Simulation summary

FY₃Zr (space group Pm3̄m) by Meep, on r2SCAN => wire grid polariser extinction ratio (ER) at 193 nm 3.0 dB, TM transmittance of the wire grid at 193 nm 17 %
AsCdP (space group I2₁2₁2₁) by Meep, on r2SCAN with the gap of HSE06 => wire grid polariser extinction ratio (ER) at 193 nm 19.5 dB, TM transmittance of the wire grid at 193 nm 31 %
B₄Ni₃O₁₀Zn (space group P1) by Meep, on r2SCAN+U with the gap of HSE06 => wire grid polariser extinction ratio (ER) at 193 nm 6.9 dB, TM transmittance of the wire grid at 193 nm 64 %
AlSr₂Zn₂ (space group Immm) by Meep, on r2SCAN => wire grid polariser extinction ratio (ER) at 193 nm 4.3 dB, TM transmittance of the wire grid at 193 nm 19 %
Ho₂Ir₂Zn (space group Immm) by Meep, on r2SCAN => wire grid polariser extinction ratio (ER) at 193 nm 19.9 dB, TM transmittance of the wire grid at 193 nm 28 %